With r²SCAN, we obtain for La₃RuN₄S (Pnma) a ρ_calc of 6.47 g cm⁻³, a formation energy with respect to competing phases of 124 meV atom⁻¹ and a cohesive energy (E_coh) of 5.72 eV/atom. Calculations on CsAu₄Ga₄ (I4/m) with r²SCAN yield an atomic volume of 22.1 A^3/atom. With HSE06+D3, we obtain for GeS2 (Ibam) a computed bandgap of 2.93 eV. In the lab, GeS2 (amorphous) shows an optical gap of 3.07 eV (298 K, Tauc gap). Calculations on RbTlZnSiTe4 (I222) with HSE yield a computed direct gap Eg^dir of 2.35 eV, a computed Eg^SOC of 1.93 eV, a ρ_calc of 5.63 g cm⁻³ and a formation energy with respect to competing phases of 23 meV atom⁻¹. With r²SCAN+rVV10, we obtain for La₂AsTe (P4/mmm) an E_f of -1.83 eV/atom. Calculations on Ba₄Ni₃H₁₂ (Im-3m) with GGA-PBEsol yield an E_f of -0.47 eV/atom. With GGA-PBEsol, we obtain for the (111) surface of Ta13Nb2 (P42/mnm) a surface energy per unit area of 2.80 J m⁻². Calculations on Be₂ZrGeN₄ (I-42m) with r²SCAN yield a ρ_calc of 4.84 g cm⁻³, a formation energy with respect to competing phases of 182 meV atom⁻¹ and a cohesive energy (E_coh) of 5.52 eV/atom. Calculations on CsVN2 (Fd-3m) (temperature: 300, mass of: Cs, mass: 265.8) with Boltzmann equation in r²SCAN, with Cs's mass set to 265.8 yield an orientation-averaged phonon thermal conductivity at 300 K from the Boltzmann transport equation using r²SCAN and a modified mass for one element of 8.29 W m-1 K-1, a lattice thermal conductivity along the most conductive direction at 300 K (BTE, r2SCAN, atomic mass of one element changed) of 8.29 W m-1 K-1, a r2SCAN BTE phonon thermal conductivity κph in the direction of poorest heat conduction at 300 K, with one element assigned a different mass of 8.29 W m-1 K-1, a κL,max/κL,min at 300 K (r²SCAN, BTE, mass of one element modified) of 1.00, a κ_lat (avg., isotopically pure, 300 K, r2SCAN-BTE, mass of one element modified) of 8.29 W m-1 K-1 and a r²SCAN BTE mode-averaged phonon linewidth normalized by frequency at 300 K with mass substitution on one element of 2.43 %. With HSE, we obtain for Ag₂ZnTiTe₄ (I-42m) a computed bandgap of 0.94 eV. With r²SCAN, we obtain for Dy4VMn3BeB15 (Pm) (remark: 4f moments left out) a net spin moment of 0.00 μB/atom. With r²SCANh, we obtain for ScNb₃O₆ (P6₃22) a computed bandgap of 1.91 eV.